Computed values

Task: estimate the LDA result for Hf3Zr3C2N2 (Pm) (2 + 2 superlattice).
Answer: average distance d_avg from Zr to the 3 nearest atoms 2.261 angstrom and average distance d_avg from Hf to the 3 nearest atoms 2.229 angstrom